Calculated properties

Formula; Symmetry; System; Functional; Remark; Result
Rh(CH₂CHCH₂)₂ + H → Rh(CH₂CHCH₂) + CH₃CHCH₂ reaction with all species adsorbed on Rh(211); -; -; harmonic transition-state theory on rev-vdW-DF2; "this method missed its lab check on barriers; the saddle is only one stage's, and another may be higher; DFT didn't follow the whole path; an earlier saddle may be higher"; "log10 of the forward rate constant in s⁻¹ at 200 °C, per site at unit coverages 4.6; log10 of the forward rate constant in s⁻¹ at 300 °C, per site at unit coverages 6.2; log10 of the forward rate constant in s⁻¹ at 400 °C, per site at unit coverages 7.2; log10 of the reverse rate coefficient in s⁻¹ per surface site at 300 °C, for unit coverages of the reacting species 5.6"
one Cs atom on free-standing pristine monolayer 1H-WS2; -; at the transition state for passing through; r2SCAN+rVV10; -; distortion energy of the sheet 10.98 eV
diamond-cubic Ge; Fd-3m; Ba on Ge's site, with the pure elements as reservoirs; rev-vdW-DF2 with HSE06 band edges; "an unsure finite-size correction; not converged with the cell's size; not checked against measurements"; "E_form (EF at midgap) 1.58 eV; thermodynamically stable charge state at EF = E_VBM + Eg/2 -1 e"
Nb₄O₅; No. 137; -; RPBE//rev-vdW-DF2; "not checked against measurements; open d shells are described poorly without a U"; "ΔGf(200 °C) from Nb(s) and O₂(g, 1 bar), harmonic approximation -1.691 eV atom⁻¹; ΔGf(300 °C) from Nb(s) and O₂(g, 1 bar), harmonic approximation -1.635 eV atom⁻¹; ΔGf(400 °C) from Nb(s) and O₂(g, 1 bar), harmonic approximation -1.580 eV atom⁻¹"
the reaction cyclo[CCHCH(O)CHCHCH]* + O* → cyclo[CCCH(O)CHCHCH]* + OH* on Ru(10-15); -; -; harmonic transition-state theory on r2SCAN+rVV10//rev-vdW-DF2; the same calculation in rev-vdW-DF2 missed its lab check on barriers; "log10 of the forward rate constant in s⁻¹ at 200 °C, per site at unit coverages 0.7; log10 of the forward rate constant in s⁻¹ at 300 °C, per site at unit coverages 2.9; log10 of the forward rate constant in s⁻¹ at 400 °C, per site at unit coverages 4.5; log10 of the reverse rate coefficient in s⁻¹ per surface site at 300 °C, for unit coverages of the reacting species 1.4"
amorphous multicomponent oxide with In, Ga and Zn cations in a mole ratio of 4:1:1; -; "In atom (bonded to 5 O; 1.79 Å from the defect) at an O vacancy holding one H (charge -1; as H on metal; the missing O was bonded to 2 In and 1 Ga; nearest metals In at 1.7 Å, In at 1.8 Å, In at 2.1 Å, In at 3.0 Å and In at 3.6 Å)"; r²SCAN; "such values missed their lab check, which had only other elements; a learned potential made the glass; it may ionize in a larger cell; metals trap two of the electrons, and in HSE06 such forms are almost never as stable as charge +1"; "C_Q(¹¹⁵In) 122 MHz; quadrupole asymmetry parameter η 0.78"
interstitial H near the interface of Si₃N₄ on the polar faces of Al₀.₂₅Ga₀.₇₅N; -; 1.4 Å into the amorphous Si3N4 from interface 1, the metal face, (0001), of Al0.25Ga0.75N against Si3N4, bonded to 1 N at charge +1, bonded to 1 Si at charge -1, Fermi level at the VBM of Al0.25Ga0.75N, against H2 molecules; HISS; "one site in one model; not checked against measurements"; E_form(q = +1) -3.32 eV
cubic BAs; F-43m; Cl on As's site; r²SCAN; the spin is unsure; "N_unpaired (q = +2) 0.0; N_unpaired (q = +1) 1; μ_Cl in the PAW sphere at defect charge state q = +1 0.05 Bohr magnetons"
Ni grain-boundary diffusion in fcc Ag along the Σ5 (210)[001] symmetric tilt boundary; -; -; PBEsol; the same calculation in r2SCAN missed its lab check; "Ni_Ag–V_Ag pair migration barrier along [001] 0.98 eV; Ni_Ag–V_Ag pair migration barrier along [12̄0] 1.05 eV"
amorphous Ga-Zn-O with Ga:Zn = 5:1; -; "Ga atom (bonded to 4 O; 3.25 Å from the defect) at an O vacancy holding one H (charge -1; as H on metal; the missing O was bonded to 2 Ga and 1 Zn; nearest metals Ga at 1.2 Å, Ga at 1.8 Å, Zn at 2.5 Å, Ga at 3.3 Å and Ga at 3.3 Å)"; r²SCAN; "such values missed their lab check; a learned potential made the glass; metals trap two of the electrons, and in HSE06 such forms are almost never as stable as charge +1"; "gallium-71 quadrupolar coupling C_Q 8.9 MHz; quadrupole asymmetry parameter η 0.14"
bare Mo(110) slab; -; "MoCl5 adsorbed on a full inhibitor layer of 1,2,4-triazole (bound by triazole → C2H3N3*; 2.6 per nm²), 1.54 nm² surface unit cell"; transition-state theory on optB88-vdW//r2SCAN+rVV10; "not checked against measurements; with estimated vibrations"; "Arrhenius parameter Ea of molecular desorption at 400 °C 2.10 eV; log10 of the rate coefficient for molecular desorption in s⁻¹ at 250 °C -2.2; log10 of the rate coefficient for molecular desorption in s⁻¹ at 400 °C 2.4; log10 of the rate coefficient for molecular desorption in s⁻¹ at 550 °C 5.2"
CuAl₂; No. 140; V_Cu–I complex, I coordinated by 3 Cu and 10 Al, one Al displaced from its site onto the Cu sublattice, vacancy formation energy included, I referenced to I2 gas and removed Cu to elemental Cu; RPBE on rescaled r2SCAN geometries; not checked against measurements; "solution energy E_sol excluding zero-point energy 3.15 eV; heat of solution with the ZPE correction calculated in r2SCAN 3.16 eV"
single Ti atom on freestanding 1H-NbS₂ monolayer with an S divacancy formed by removing the top and bottom S atoms of one column; -; -; r2SCAN+rVV10 on rev-vdW-DF2 geometries; "this method missed its lab check; noisy, as this method makes the sheet falsely magnetic"; "energy of the transition state for crossing the sheet, with the free atom as zero -3.89 eV; transition-state energy for passing through the sheet, relative to an adatom on the pristine sheet 2.26 eV"
alpha-AlF₃ (011̄2) slab with one surplus AlF₃ formula unit on the surface; -; reaction Al(NMe2)2* + F* → AlF(NMe2)2(g) at the added Al atom (originally bonded to 5 F), surface unit cell of 1.92 nm²; ωB97M-V//r2SCAN+rVV10; not checked against measurements; energy change on desorption of the etch product 4.25 eV
Pt_6 cluster on the clean TaC(100) surface; -; lowest-energy isomer identified, without surface reaction; RPBE; "the same calculation in r2SCAN+rVV10 missed its lab check; a larger cell may hold a lower, longer shape"; detachment energy of one atom to an isolated adatom 0.44 eV
2H-MoS₂; No. 194; Si at an interstitial site (Siᵢ), dopant-favourable growth limit, μ_Si − μ_Si(elemental) = -0.26 eV; r2SCAN+rVV10 with HSE06 band edges; "a lower state may be missing; not checked against measurements"; "formation energy (charge +2, Fermi level at VBM) 1.87 eV; formation energy (charge +1, Fermi level at VBM) 2.70 eV; formation energy (charge -2, Fermi level at VBM) 6.24 eV; E_form (EF at midgap) 3.35 eV"
a-InGaZnO₄ cooled at a rate of 3 × 10¹² K/s; -; "O atom (bonded to 2 In, 1 Ga and 1 Zn; 3.20 Å from the defect) at an O vacancy holding one H (charge +1; as H on metal; the missing O was bonded to 1 Ga and 2 Zn; nearest metals Ga at 1.5 Å, Zn at 2.0 Å, Zn at 2.6 Å, Ga at 2.9 Å and Ga at 2.9 Å)"; HSE06 on r2SCAN geometries; "such values missed their lab check; a learned potential made the glass; includes a lasting rearrangement of the glass"; ¹⁷O QCC (C_Q) 2.13 MHz
the gas-phase ion-pair formation e⁻ + In(OSiH3) → In⁺ + SiH3O⁻ + e⁻; -; -; ωB97M-V//ωB97X-D3(BJ); not checked against measurements; 0 K thermochemical limit for the reaction 6.98 eV
a 5-atom Ru cluster on Cu(100); -; unreacted with the surface; r2SCAN+rVV10; "this method missed its lab check; its magnetic state differs between methods"; energy of the heaped or upright form less the flat-lying form 0.33 eV
the aqueous cleavage of the Si-O bond of SiF3-OSi(OH)3 (a cluster model of SiO2) by water (helped by ethylenediamine); -; 3 further explicit waters, etchant at 1 mol/L, associative path; ωB97M-V/C-PCM//B3LYP-D4; this method missed its lab check; "Gibbs free energy of association of the separated reactants into the reactant complex at 25 °C -3.9 kJ/mol; G(TS1) − G(separated reactants) for Si–O formation at 25 °C 6.9 kJ/mol; Gibbs free energy of the first intermediate (adduct) relative to the separated reactants at 25 °C -5.3 kJ/mol; ΔG(TS2, 2 H transfers) vs. separated reactants at 25 °C 1.1 kJ/mol; Gibbs free energy of the second intermediate (adduct) relative to the separated reactants at 25 °C -62.0 kJ/mol; free energy of the third transition state (Si–O bond forming, hydrogen transfer) with respect to the isolated reactants at 25 °C -26.2 kJ/mol"
the gas-phase dissociative electron attachment e⁻ + ReOF3 → ReOF2⁻ + F; -; -; B2GP-PLYP-D3(BJ)//ωB97X-D3(BJ); "not checked against measurements; a ground state's spin is unsure"; 0 K thermochemical limit for the reaction 2.49 eV
anatase TiO2 with 3 Sn for Ti in 8 formula units; -; one quasi-random cell, stress-free, space group P2, the ideal anatase cell's axes a ≤ b, single domain at 0 K and fixed strain; r2SCAN+rVV10 with PBEsol's Born charges and ε∞; this method missed its lab check; "smallest principal component of the static permittivity tensor 17.8; middle principal value of the diagonalised static permittivity tensor 38.5; largest eigenvalue of the static dielectric tensor 48.0"
an extra Ge atom in amorphous Ta2N; -; relaxed from the largest voids, mean over sites; RPBE on r2SCAN geometries; "the same calculation in r2SCAN missed its lab check; a learned potential made the glass; the glass settled further at some sites; other atoms move most in some hops; single hops understate the barrier to diffusion"; "lowest single-hop migration barrier 2.13 eV; saddle-point solution energy of the lowest-barrier hop vs. bulk Ge 1.91 eV"
monoclinic HfO₂; -; C substituting for O next to C substituting for O (CO–CO), charge +1, spin 1/2, on the O site with 3 Hf at a mean 2.08 Å and the O site with 3 Hf at a mean 2.08 Å, about C1 symmetry, nucleus: O with 4 Hf at 2.15 to 2.26 Å, 2.98 Å from the atom with the most spin; r2SCAN on HSE06 geometries; -; "¹⁷O NQCC 0.45 MHz; local spin population from Voronoi analysis 0.023 electrons"